DFT results

When an ordered monolayer of the thiol C10H5F17S (R-SH → RS* + H*, R = 1H,1H,2H,2H-perfluorodecyl, H* on a surface anion) on bare α-Al2O3(0001) (2.04 molecules per nm², 2 per cell) is calculated with r²SCAN+rVV10 on rev-vdW-DF2 geometries (remark: this kind of calculation missed its lab check; such changes were mostly too negative; a surface atom has sunk, which raises the work function, and another form may be as low), the work function change upon coating (vacuum level shift, no band bending) is 0.65 eV. When an ordered monolayer of the phosphonic acid C18H39O3P (R-PO(OH)2 → RPO3H* + H*, R = octadecyl, H* on a surface anion) on bare monoclinic HfO2(-111) (4.58 molecules per nm², 2 per cell) is calculated with rev-vdW-DF2 (remark: this kind of calculation missed its lab check; such changes were mostly too negative; a proton has passed between the heads, so the equation gives their average form), the work function change upon coating (vacuum level shift, no band bending) is -1.30 eV.